| Crystal | Symmetry | Case | Method | Remark | Result |
|---|---|---|---|---|---|
| Ga₂AsBi | I4̄2d | - | TPSS | doubtful: it includes the strain energy of another functional's geometry | E_form -0.11 eV atom⁻¹ |
| Co₂AlNi₂ | C2/m | - | optB88-vdW | doubtful: it includes the strain energy of another functional's geometry | E_form -0.21 eV atom⁻¹ |
| TaTi2SiC4 | P3m1 | -1.6% uniaxial strain along [0001] | DFT-PBEsol | - | wavenumber of the lowest-lying optical phonon at the Brillouin zone centre (negative if imaginary) 78.42 cm^-1 |
| L12 ZrPt₃ | - | (001) in-plane biaxial strain of +1.5%, no out-of-plane cell relaxation | MS-B86bl | - | average DOS within approximately ±0.2 eV of the Fermi level 0.130 states/eV per atom; strain energy 11.88 meV atom⁻¹; average of the two in-plane principal stresses (tension taken as positive) 7.654 GPa |
| Al2NP | Pmc21 | -3% biaxial strain in the (010) plane | DFT-HSE06 | - | calculated smallest direct gap 1.378 eV |
| ordered In₀.₂Al₀.₈N | R3̄m | at a pressure of 8 GPa | DFT-r2SCAN | - | wavenumber of the lowest-lying optical phonon at the Brillouin zone centre (negative if imaginary) 128.8 cm^-1; average lattice thermal conductivity at 300 K 24.99 W m-1 K-1; phonon thermal conductivity perpendicular to the c-axis at 300 K 29.62 W m-1 K-1; c-axis lattice thermal conductivity at 300 K 15.73 W m-1 K-1; isotopically pure lattice thermal conductivity κ_pure at 300 K, averaged over x, y and z 25.03 W m-1 K-1 |
| CuF₃ | P6₃22 | (101̄0) plane strained biaxially by -3% | sX-LDA | - | calculated Eg 0.46 eV |
| CsSrScI₆ | P312 | - | DFT-PBEsol | doubtful | hole effective mass (harmonic mean over directions) 2.646 mₑ |